Computed values

formula, space group, case, theory, remark, result, expt.
GaAlSb2, R3m, -, DFT (PBE), -, softest optical mode frequency at q = 0 (negative if unstable) 46.38 cm⁻¹, -
scandium aluminate, Cm, -, DFT (PBEsol), -, softest optical mode frequency at q = 0 (negative if unstable) 143.2 cm⁻¹, -
CdSnSeTe, P4/mmm, -, PET-OMAD-S (machine-learned potential), -, softest optical mode frequency at q = 0 (negative if unstable) -43.51 cm⁻¹, -
wurtzite magnesium sulfide, P6_3mc, -, DFT (PBEsol), -, softest optical mode frequency at q = 0 (negative if unstable) 85.30 cm⁻¹; ε∞ (isotropic average) 4.113; n∞ (orientational average) 2.028; signed birefringence (nε − nω) 0.029, "MgS (halite structure, Fm-3m): refractive index = 2.27 (at 589 nm); MgS (rock-salt, Fm-3m): electronic permittivity = 5.11"
Al2InP2As, I-4m2, -, DFT (PBEsol), -, softest optical mode frequency at q = 0 (negative if unstable) 78.49 cm⁻¹, -
LaHf2Zr, Pmm2, -, DFT (PBE), -, softest optical mode frequency at q = 0 (negative if unstable) 52.54 cm⁻¹, -
ordered Ge0.875Si0.125, Pmm2, -, DFT (PBEsol), -, softest optical mode frequency at q = 0 (negative if unstable) 69.66 cm⁻¹, -
Ga2RuLi, Fm-3m, -, DFT (PBE), -, softest optical mode frequency at q = 0 (negative if unstable) 158.9 cm⁻¹, -
ordered Si0.5Ge0.25Sn0.25, P3m1, -, SevenNet-0 (machine-learned potential), -, softest optical mode frequency at q = 0 (negative if unstable) 72.33 cm⁻¹, -
SnTiO4, Cmmm, on the lattice of GeSnO4, rigid-ion Morse (force field), -, softest optical mode frequency at q = 0 (negative if unstable) 169.7 cm⁻¹, -
MoSe2, -, "sheet, on the lattice of MoS2", DFT (PBE), -, softest optical mode frequency at q = 0 (negative if unstable) 165.4 cm⁻¹, -
K4PBr, R-3m, -, DFT (r2SCAN), -, softest optical mode frequency at q = 0 (negative if unstable) 49.66 cm⁻¹, -
Cu2MgWO6, R3, -, PET-OMat-S (machine-learned potential), -, softest optical mode frequency at q = 0 (negative if unstable) -100.7 cm⁻¹, -
ordered SnSe0.5Te0.5, R-3m, -, PET-OMat-S (machine-learned potential), -, softest optical mode frequency at q = 0 (negative if unstable) -29.78 cm⁻¹, -
ordered Cd0.5Hg0.5Te, P3m1, -, DFT (PBEsol), -, softest optical mode frequency at q = 0 (negative if unstable) 21.18 cm⁻¹, -
WTiTaC3, Imm2, -, MACE-MPA-0 (machine-learned potential), -, softest optical mode frequency at q = 0 (negative if unstable) 80.25 cm⁻¹, -
Ga2MgGeN4, I-4, -, DFT (PBEsol), -, softest optical mode frequency at q = 0 (negative if unstable) 198.9 cm⁻¹; ε∞ (isotropic average) 5.652, -
ordered Ge0.75Si0.25, C2/m, +2% uniaxial strain along [001], GFN1-xTB (tight binding), -, softest optical mode frequency at q = 0 (negative if unstable) 54.33 cm⁻¹, -
AlSn3, P4/mmm, -, DFT (LDA), doubtful: it relaxed to a cell whose proportions differ from the given one's by over 8%, softest optical mode frequency at q = 0 (negative if unstable) 18.64 cm⁻¹, -
Al2LuYO6, I-42m, at 10 GPa, DFT (r2SCAN), -, softest optical mode frequency at q = 0 (negative if unstable) -182.4 cm⁻¹, -
InN, F-43m, -1.5% uniaxial strain along [110], DFT (PBEsol), -, softest optical mode frequency at q = 0 (negative if unstable) 451.7 cm⁻¹, -
ordered Cs3OBr0.5I0.5, P4/mmm, -, SevenNet-0 (machine-learned potential), -, softest optical mode frequency at q = 0 (negative if unstable) 15.73 cm⁻¹, -
ordered AlSe0.5S0.5, P-3m1, on the lattice of Ga2SeS, PBE+D3(BJ), -, softest optical mode frequency at q = 0 (negative if unstable) 27.96 cm⁻¹, -
InAgB2C2, P-3m1, -, PET-OMat-S (machine-learned potential), -, softest optical mode frequency at q = 0 (negative if unstable) -97.38 cm⁻¹, -